Computed values

BaCaTi<sub>2</sub>O<sub>6</sub> (space group P4/mmm, tetragonal) was studied in GGA-PBEsol, where its mass per unit volume equals 5.108 g/cm^3, its average nearest-neighbor distance ⟨d<sub>NN</sub>⟩ equals 2.099 Å, its lattice constant a equals 3.918 Å, its cell parameter along the c axis equals 7.817 Å and its mean Ca-site bond distance (CN = 12) equals 2.718 Å.
Within GGA-PBE, GaH2F (space group P4/mmm) is found to have a mass per unit volume of 3.202 g/cm^3, an average nearest-neighbor distance ⟨d<sub>NN</sub>⟩ of 1.787 Å, a lattice constant a of 3.437 Å, a cell parameter along the c axis of 3.984 Å and a mean Ga-site bond distance (CN = 4) of 1.718 Å.
YNbO<sub>4</sub> (space group Imm2, orthorhombic) was studied in GGA-PBE, where its mass per unit volume equals 3.065 g/cm^3, its average nearest-neighbor distance ⟨d<sub>NN</sub>⟩ equals 1.950 Å, its lattice constant a equals 4.034 Å, its b-axis length equals 6.595 Å, its cell parameter along the c axis equals 10.01 Å and its mean Y-site bond distance (CN = 5) equals 2.201 Å. In experiments on YNbO4 (C2/c), the density is 5.52 g/cm³.
GaP (space group I-4m2, tetragonal) was studied in GGA-PBE, where its mass per unit volume equals 5.001 g/cm^3, its average nearest-neighbor distance ⟨d<sub>NN</sub>⟩ equals 2.553 Å, its lattice constant a equals 4.916 Å, its cell parameter along the c axis equals 2.767 Å and its minimum Ga–neighbor distance d<sub>min</sub> equals 2.553 Å. Experiment gives GaP (zincblende, F-43m) a density of 4.13 g/cm³ (300 K).
Within PBE+D3(BJ), NbPBr (space group P-6m2, hexagonal) is found to have a mass per unit volume of 5.835 g/cm^3, an average nearest-neighbor distance ⟨d<sub>NN</sub>⟩ of 2.582 Å, a lattice constant a of 3.263 Å, a cell parameter along the c axis of 12.58 Å and a mean Nb-site bond distance (CN = 6) of 2.582 Å.
Within PBE+D3(BJ), AgF<sub>2</sub> (space group P4<sub>2</sub>/mnm, tetragonal) is found to have a mass per unit volume of 5.388 g/cm^3, an average nearest-neighbor distance ⟨d<sub>NN</sub>⟩ of 2.071 Å, a lattice constant a of 5.025 Å, a cell parameter along the c axis of 3.561 Å and a minimum Ag–neighbor distance d<sub>min</sub> of 2.071 Å. Experiment gives AgF2 (Pbca) a density of 5.942 g/cm³ (293 K).
Within GGA-PBEsol, K2CdF2Cl2 (space group I4/mmm) is found to have a mass per unit volume of 2.789 g/cm^3, an average nearest-neighbor distance ⟨d<sub>NN</sub>⟩ of 2.359 Å, a lattice constant a of 5.242 Å, a cell parameter along the c axis of 12.98 Å and a mean Cd-site bond distance (CN = 2) of 2.143 Å.
GeTiO<sub>4</sub> (space group Cmmm, orthorhombic) was studied in GGA-PBEsol, where its mass per unit volume equals 5.143 g/cm^3, its average nearest-neighbor distance ⟨d<sub>NN</sub>⟩ equals 1.912 Å, its lattice constant a equals 6.404 Å, its b-axis length equals 6.429 Å, its cell parameter along the c axis equals 2.894 Å and its mean Ge-site bond distance (CN = 6) equals 1.907 Å.
Within PBE+D3(BJ), HgFI (space group P-4m2, tetragonal) is found to have a mass per unit volume of 7.176 g/cm^3, an average nearest-neighbor distance ⟨d<sub>NN</sub>⟩ of 2.542 Å, a lattice constant a of 4.249 Å, a cell parameter along the c axis of 8.881 Å and a mean F-site bond distance (CN = 2) of 2.275 Å.
Zn<sub>3</sub>Se<sub>2</sub>Te (space group P-3m1, trigonal) was studied in r²SCAN, where its mass per unit volume equals 6.555 g/cm^3, its average nearest-neighbor distance ⟨d<sub>NN</sub>⟩ equals 2.694 Å, its lattice constant a equals 3.833 Å, its cell parameter along the c axis equals 9.591 Å and its mean Zn-site bond distance (CN = 6) equals 2.732 Å.
LiBO<sub>2</sub> (space group P3m1, trigonal) was studied in DFT-LDA, where its mass per unit volume equals 2.893 g/cm^3, its average nearest-neighbor distance ⟨d<sub>NN</sub>⟩ equals 1.503 Å, its lattice constant a equals 2.624 Å, its cell parameter along the c axis equals 4.790 Å and its d<sub>avg</sub> (O site to first-shell neighbours) equals 1.557 Å. Measurements on LiBO2 (P21/c) find a density of 2.18 g/cm³.
MoNbN<sub>2</sub> (space group P4/mmm, tetragonal) was studied in GGA-PBEsol, where its mass per unit volume equals 8.832 g/cm^3, its average nearest-neighbor distance ⟨d<sub>NN</sub>⟩ equals 2.161 Å, its lattice constant a equals 3.071 Å, its cell parameter along the c axis equals 4.323 Å and its minimum Mo–neighbor distance d<sub>min</sub> equals 2.161 Å.